Q: What does MGGAC give for a (100)-cut slab of Pt$_2$MgCa$_2$ (about 9 Å thick, with Ba for the outermost Ca) (remark: doubtful)?
A: The density of states within about 0.2 eV of the Fermi energy is 0.439 states/eV per atom.

Task: estimate the r2SCAN meta-GGA result for Zr2Nb2C3 [R-3m].
Answer: density of states within about 0.2 eV of the Fermi energy 0.480 states/eV per atom

Task: estimate the HSE06 hybrid DFT result for the (11$\bar{2}$0) face of trigonal ZrHfSbAs [P$\bar{3}$m1, No. 164] (7.7 Å film).
Answer: density of states within about 0.2 eV of the Fermi energy 0.529 states/eV per atom

Task: estimate the DFT (PBEsol) result for a (100)-cut slab of Cu$_2$SrAs$_2$ (about 11 Å thick (on the ordered crystal's own axes), with Ni for the outermost Cu).
Answer: density of states within about 0.2 eV of the Fermi energy 0.490 states/eV per atom

Task: estimate the MS0 result for tetragonal WTa$_4$C$_5$ [I4/mmm, No. 139].
Answer: density of states within about 0.2 eV of the Fermi energy 0.352 states/eV per atom

Task: estimate the MS-PBEl result for a (010) film of Sc4FeGa (about 12 Å thick (on the ordered crystal's own axes)).
Answer: density of states within about 0.2 eV of the Fermi energy 0.971 states/eV per atom

Q: What does DFT (PBEsol) give for a (0001)-cut slab of Co$_3$Nb (about 14 Å thick)?
A: The density of states within about 0.2 eV of the Fermi energy is 1.036 states/eV per atom, the spin polarization near E$_F$ is -25.28 % and the largest on-site spin moment is 1.075 μ_B.

Task: estimate the SOGGA result for the (10$\bar{1}$0) face of hexagonal Ni$_3$Sc$_2$Si [P6$_3$/mmc, No. 194] (12.8 Å film).
Answer: density of states within about 0.2 eV of the Fermi energy 0.755 states/eV per atom

Q: What does DFT (PBEsol) give for a (100)-cut slab of Al$_2$Au$_2$Sr (about 9 Å thick (on the ordered crystal's own axes), with In for the outermost Al)?
A: The density of states within about 0.2 eV of the Fermi energy is 0.599 states/eV per atom.

Q: What does r2SCAN meta-GGA give for the (101) face of tetragonal AgEuSeF [P4/nmm, No. 129] (11.1 Å film)?
A: The density of states within about 0.2 eV of the Fermi energy is 1.669 states/eV per atom, the spin polarization near E$_F$ is 98.75 % and the largest on-site spin moment is 6.554 μ_B.

Task: estimate the DFT (PBEsol) result for the (11$\bar{2}$0) face of hexagonal PtSrAs [P$\bar{6}$m2, No. 187] (4.3 Å film) (remark: doubtful).
Answer: density of states within about 0.2 eV of the Fermi energy 0.788 states/eV per atom

Q: What does DFT (PBEsol) give for the (100) surface of TaNbIn [I4mm] (5.2 Å film)?
A: The density of states within about 0.2 eV of the Fermi energy is 1.062 states/eV per atom.